Computed values

## [Sb(OH)$_3$](aq) + C$_{10}$H$_{16}$N$_2$O$_8$ ⇌ [Sb(C$_{10}$H$_{13}$N$_2$O$_8$)](aq) + 3 H$_2$O, ligand, in any protonation state: ethylenediaminetetraacetate
r2SCAN-D4/SMD//B3LYP-D4 with 12 explicit outer waters results
remark: not checked against measurements, and ωB97M-V/SMD's mean absolute error on binding constants is 2.5 log units
log K value for the reaction at 25 °C: 5.3

## reaction [TaO(OH)$_4$(H$_2$O)]⁻(aq) + C$_6$H$_5$NO$_2$(aq) ⇌ [TaO(C$_6$H$_4$NO$_2$)(OH)$_3$]⁻(aq) + 2 H$_2$O, ligand, in any protonation state: picolinate
ωB97M-V/C-PCM//B3LYP-D4 with no outer waters results
remark: not checked against measurements, and ωB97M-V/SMD's mean absolute error on binding constants is 9.3 log units
log K value for the reaction at 25 °C: 11.8

## ligand exchange between [Ge(C$_2$H$_4$NO$_2$)(OH)$_5$]²⁻ and C$_2$H$_5$NO$_2$ in water (yielding [Ge(C$_2$H$_4$NO$_2$)$_2$(OH)$_4$]²⁻ + H$_2$O), ligand, in any protonation state: glycinate
ωB97M-V/SMD//B3LYP-D4 with no outer waters results
remark: not checked against measurements, and ωB97M-V/SMD's mean absolute error on binding constants is 9.3 log units
log K value for the reaction at 25 °C: 1.8
standard-state reaction Gibbs free energy (25 °C): -10.4 kJ/mol

## aqueous-phase conversion of [TiO(OH)$_4$]²⁻ to [Ti(C$_4$H$_3$O$_5$)(OH)$_3$]²⁻ with uptake of one C$_4$H$_6$O$_5$ and release of 2 H$_2$O, ligand, in any protonation state: L-malate
ωB97M-V/SMD//B3LYP-D4 with 12 explicit outer waters plus a DLPNO-CCSD(T) correction found without them results
remark: not checked against measurements, and ωB97M-V/SMD's mean absolute error on binding constants is 2.5 log units
log K value for the reaction at 25 °C: 12.7

## reaction [WO$_3$(OH)]⁻(aq) + C$_6$H$_6$O$_3$(aq) ⇌ [WO$_2$(C$_6$H$_5$O$_3$)(OH)$_2$]⁻(aq), ligand, in any protonation state: maltolate
DLPNO-CCSD(T)/CBS//B3LYP-D4 plus ωB97M-V/SMD solvation with no outer waters results
remark: not checked against measurements, and ωB97M-V/SMD's mean absolute error on binding constants is 9.3 log units
log K value for the reaction at 25 °C: 2.6

## [Hf(OH)$_4$(H$_2$O)$_2$](aq) + C$_5$H$_2$F$_6$O$_2$ ⇌ [Hf(C$_5$HF$_6$O$_2$)(OH)$_3$(H$_2$O)](aq) + 2 H$_2$O, ligand, in any protonation state: hexafluoroacetylacetonate
PBE0-D3(BJ)/SMD//B3LYP-D4 with no outer waters results
remark: not checked against measurements, and ωB97M-V/SMD's mean absolute error on binding constants is 9.3 log units
log K value for the reaction at 25 °C: 10.7

## the aqueous equilibrium [Sb(OH)6]⁻ + C2H4O2 ⇌ [Sb(C2H3O2)(OH)5]⁻ + H2O, ligand, in any protonation state: acetate
PBE0-D3(BJ)/SMD//B3LYP-D4 with no outer waters results
remark: not checked against measurements, and ωB97M-V/SMD's mean absolute error on binding constants is 9.3 log units
log K value for the reaction at 25 °C: 1.0

## aqueous ligand substitution [WO(OH)3(H2O)2] + H3PO4 → [WO(H2PO4)(OH)2(H2O)2] + H2O, ligand, in any protonation state: phosphate
ωB97M-V/SMD//B3LYP-D4 with no outer waters results
remark: not checked against measurements, and ωB97M-V/SMD's mean absolute error on binding constants is 9.3 log units
log K value for the reaction at 25 °C: 6.9
standard-state reaction Gibbs free energy (25 °C): -39.3 kJ/mol

## the aqueous equilibrium [TaF(OH)5]⁻ + HF ⇌ [TaOF2(OH)2(H2O)]⁻ + H2O
r2SCAN-D4/SMD//B3LYP-D4 with 12 explicit outer waters results
remark: not checked against measurements, and ωB97M-V/SMD's mean absolute error on binding constants is 2.5 log units
log K value for the reaction at 25 °C: 7.6

## the aqueous equilibrium [Zr(OH)4(H2O)2] + C4H6O5 ⇌ [Zr(C4H4O5)(OH)2(H2O)2] + 2 H2O, ligand, in any protonation state: L-malate
ωB97M-V/SMD//B3LYP-D4 with no outer waters results
remark: not checked against measurements, and ωB97M-V/SMD's mean absolute error on binding constants is 9.3 log units
log K value for the reaction at 25 °C: 10.0
standard-state reaction Gibbs free energy (25 °C): -56.8 kJ/mol

## aqueous-phase conversion of [Hf(C$_3$H$_2$O$_4$)(OH)$_4$]²⁻ to [Hf(C$_3$H$_2$O$_4$)$_2$(OH)$_2$]²⁻ with uptake of one C$_3$H$_4$O$_4$ and release of 2 H$_2$O, ligand, in any protonation state: malonate
r2SCAN-D4/SMD//B3LYP-D4 with 12 explicit outer waters results
remark: not checked against measurements, and ωB97M-V/SMD's mean absolute error on binding constants is 2.5 log units
log K value for the reaction at 25 °C: 7.6

## reaction [As(C$_2$O$_4$)(OH)$_4$]⁻(aq) + C$_2$H$_2$O$_4$(aq) ⇌ [As(C$_2$O$_4$)$_2$(OH)$_2$]⁻(aq) + 2 H$_2$O, ligand, in any protonation state: oxalate
ωB97M-V/C-PCM//B3LYP-D4 with no outer waters results
remark: not checked against measurements, and ωB97M-V/SMD's mean absolute error on binding constants is 9.3 log units
log K value for the reaction at 25 °C: 3.8

## reaction [TaO(OH)$_4$(H$_2$O)]⁻(aq) + C$_2$H$_6$O$_2$(aq) ⇌ [Ta(C$_2$H$_4$O$_2$)(OH)$_4$]⁻(aq) + 2 H$_2$O, ligand, in any protonation state: ethylene glycol
r2SCAN-D4/SMD//B3LYP-D4 with no outer waters results
remark: not checked against measurements, and ωB97M-V/SMD's mean absolute error on binding constants is 9.3 log units
log K value for the reaction at 25 °C: 5.2

## the aqueous equilibrium [Pt(OH)4(H2O)2] + C2H8N2 ⇌ [Pt(C2H8N2)(OH)4] + 2 H2O, ligand, in any protonation state: ethylenediamine
ωB97M-V/SMD//B3LYP-D4 with 12 explicit outer waters plus a DLPNO-CCSD(T) correction found without them results
remark: not checked against measurements, and ωB97M-V/SMD's mean absolute error on binding constants is 2.5 log units; a structure keeps a stray imaginary mode
log K value for the reaction at 25 °C: 29.5

## the aqueous equilibrium [TeF3(OH)] + HF ⇌ [TeF4(H2O)]
ωB97M-V/SMD//B3LYP-D4 with no outer waters results
remark: not checked against measurements, and ωB97M-V/SMD's mean absolute error on binding constants is 9.3 log units
log K value for the reaction at 25 °C: 0.8
standard-state reaction Gibbs free energy (25 °C): -4.4 kJ/mol

## the aqueous equilibrium [TeO(OH)2(H2O)] + C2H5NO2 ⇌ [TeO(C2H5NO2)(OH)2] + H2O, ligand, in any protonation state: glycinate
ωB97M-V/SMD//B3LYP-D4 with no outer waters results
remark: not checked against measurements, and ωB97M-V/SMD's mean absolute error on binding constants is 9.3 log units
log K value for the reaction at 25 °C: 2.1
standard-state reaction Gibbs free energy (25 °C): -12.1 kJ/mol

## reaction [NbO(C$_3$H$_2$O$_4$)(OH)(H$_2$O)$_2$] + C$_3$H$_4$O$_4$ ⇌ [NbO(C$_3$H$_2$O$_4$)(C$_3$H$_3$O$_4$)(H$_2$O)$_2$] + H$_2$O in aqueous solution, ligand, in any protonation state: malonate
r2SCAN-D4/SMD//B3LYP-D4 with 12 explicit outer waters results
remark: not checked against measurements, and ωB97M-V/SMD's mean absolute error on binding constants is 2.5 log units
log K value for the reaction at 25 °C: -0.7

## formation of [Ge(C$_6$H$_4$NO$_2$)(OH)$_3$(H$_2$O)] from [Ge(OH)$_4$] and C$_6$H$_5$NO$_2$ in aqueous solution, ligand, in any protonation state: picolinate
ωB97M-V/C-PCM//B3LYP-D4 with no outer waters results
remark: not checked against measurements, and ωB97M-V/SMD's mean absolute error on binding constants is 9.3 log units
log K value for the reaction at 25 °C: 1.3

## the aqueous equilibrium [B(H2PO4)(OH)2(H2O)] + H3PO4 ⇌ [B(H2PO4)2(OH)(H2O)] + H2O, ligand, in any protonation state: phosphate
r2SCAN-D4/SMD//B3LYP-D4 with 12 explicit outer waters results
remark: not checked against measurements, and ωB97M-V/SMD's mean absolute error on binding constants is 2.5 log units
log K value for the reaction at 25 °C: -2.2

## reaction [Pt(OH)$_4$(H$_2$O)$_2$] + C$_3$H$_4$N$_2$ ⇌ [Pt(C$_3$H$_4$N$_2$)(OH)$_4$(H$_2$O)] + H$_2$O in aqueous solution, ligand, in any protonation state: pyrazole
r2SCAN-D4/SMD//B3LYP-D4 with no outer waters results
remark: not checked against measurements, and ωB97M-V/SMD's mean absolute error on binding constants is 9.3 log units
log K value for the reaction at 25 °C: 9.9

## reaction [Hf(OH)$_4$(H$_2$O)$_2$] + C$_4$H$_7$NO$_4$ ⇌ [Hf(C$_4$H$_5$NO$_4$)(OH)$_2$(H$_2$O)$_3$] + H$_2$O in aqueous solution, ligand, in any protonation state: iminodiacetate
PBE0-D3(BJ)/SMD//B3LYP-D4 with 12 explicit outer waters results
remark: not checked against measurements, and ωB97M-V/SMD's mean absolute error on binding constants is 2.5 log units
log K value for the reaction at 25 °C: 9.0

## reaction [TeO(C$_2$H$_4$NO$_2$)(OH)$_4$]⁻(aq) + C$_2$H$_5$NO$_2$(aq) ⇌ [TeO$_2$(C$_2$H$_4$NO$_2$)$_2$(OH)]⁻(aq) + 2 H$_2$O, ligand, in any protonation state: glycinate
PBE0-D3(BJ)/SMD//B3LYP-D4 with no outer waters results
remark: not checked against measurements, and ωB97M-V/SMD's mean absolute error on binding constants is 9.3 log units
log K value for the reaction at 25 °C: -5.9

## substitution step from [Ge(OH)$_5$]⁻ to [Ge(C$_6$H$_5$O$_3$)(OH)$_4$]⁻ in water (C$_6$H$_6$O$_3$ consumed, H$_2$O released), ligand, in any protonation state: maltolate
PBE0-D3(BJ)/SMD//B3LYP-D4 with no outer waters results
remark: not checked against measurements, and ωB97M-V/SMD's mean absolute error on binding constants is 9.3 log units
log K value for the reaction at 25 °C: 2.2

## formation of [Hf(C$_9$H$_6$NO)(OH)(H$_2$O)$_5$]²⁺ from [Hf(OH)$_2$(H$_2$O)$_6$]²⁺ and C$_9$H$_7$NO with release of 2 H$_2$O in aqueous solution, ligand, in any protonation state: 8-hydroxyquinolinate
LC-ωPBE-D3(BJ)/SMD//B3LYP-D4 with no outer waters results
remark: not checked against measurements, and ωB97M-V/SMD's mean absolute error on binding constants is 9.3 log units
log K value for the reaction at 25 °C: 8.2